Computed values

H-terminated Si(111) with one H per top-layer Si atom, etch step (*Si)SiH2(OH) + HF(g) + H2O(g) → *SiH + H2O(g) + SiH2F(OH)(g) (HF breaking the last Si-Si back bond, with H2O as the proton's relay), 1.15 nm² surface cell by ωB97M-V//r2SCAN+rVV10 (remark: not checked against measurements) → joint adsorption energy of both molecules prior to reaction, with negative values for bound states -0.88 eV, ΔE (separated reactants → separated products) -1.31 eV, ΔE_rxn (separated reactants → adsorbed products, before desorption) -1.74 eV, total desorption energy of both gaseous products 0.43 eV
hydroxylated (101) face of α-cristobalite (SiO2) bearing 4.9 Q³ silanols per nm², etch step (*O)2TiF2 + HF(g) + H2O(g) → (*O)TiF3 + *OH + H2O(g) (HF breaking the Ti-O back bond, with H2O as the proton's relay; once the site has reacted with 1 HF; Ti in place of the reacting Si atom; the site also has a dative bond to *OH), 1.63 nm² surface cell by rev-vdW-DF2//r2SCAN+rVV10 (remark: not checked against measurements) → simultaneous adsorption energy of both reactant molecules (below zero when bound) -1.26 eV, ΔE_rxn with reactants and products at infinite separation -0.39 eV, ΔE (separated reactants → adsorbed products) -0.83 eV, desorption energy E_des of the volatile product 0.45 eV
NH2/NH-terminated β-Si3N4(0001) (6.0 NH2/nm², 6.0 NH/nm²), etch step (*N)2(*NH)Sn(NH2) + HF(g) + H2O(g) → (*N)2(*NH)SnF + H2O(g) + NH3(g) (HF replacing NH2, with H2O as the proton's relay; Sn in place of the reacting Si atom), 1.50 nm² surface cell by HSE06-D3(BJ)//r2SCAN+rVV10 (remark: not checked against measurements) → simultaneous adsorption energy of both reactant molecules (below zero when bound) -1.34 eV, ΔE_rxn with reactants and products at infinite separation -0.56 eV, ΔE (separated reactants → adsorbed products) -1.45 eV, total desorption energy of the two gaseous products 0.89 eV
Ge(110) surface with each topmost Ge atom bonded to one H atom, etch step (*Ge)(*GeH)2GeH + HF(g) + HF(g) → (*Ge)(*GeH)2GeF + HF(g) + H2(g) (HF replacing H, with a second HF as the proton's relay), 1.36 nm² surface cell by RPBE//r2SCAN+rVV10 (remark: not checked against measurements) → simultaneous adsorption energy of both reactant molecules (below zero when bound) -0.18 eV, ΔE_rxn with reactants and products at infinite separation -0.34 eV, ΔE (separated reactants → adsorbed products) -0.54 eV, total desorption energy of the two gaseous products 0.20 eV
GaN(0001), with three Cl for every four top Ga atoms, etch step *GaCl + *N + HF(g) + H2O(g) → *GaCl-F + *N-H + H2O(g) (HF splitting its H-F bond over GaCl and N, with H2O as the proton's relay), initial first coordination shell of one N: four Ga neighbors at 1.93, 1.94, 1.95, 1.98 Å, in-plane cell area 1.05 nm² by rev-vdW-DF2//r2SCAN+rVV10 (remark: not checked against measurements; other bonds change too; the polar slab has an unscreened field) → joint adsorption energy of both molecules prior to reaction, with negative values for bound states -0.97 eV
aminated monoclinic HfO2(001), with 3.8 bridging NH2 and 3.8 bridging OH per nm², etch step *Hf + *NH2 + HF(g) + H2O(g) → *Hf-F + H2O(g) + NH3(g) (HF turning NH2 into NH3, with H2O as the proton's relay), 1.06 nm² cell by ωB97M-V//r2SCAN+rVV10 (remark: not checked against measurements; the surface is metastable, as it has a lower form) → joint adsorption energy of both molecules prior to reaction, with negative values for bound states -1.08 eV, ΔE (separated reactants → separated products) -0.22 eV, E_rxn at the best site found, isolated reactants to isolated products -1.06 eV, ΔE_rxn (separated reactants → adsorbed products, before desorption) -2.07 eV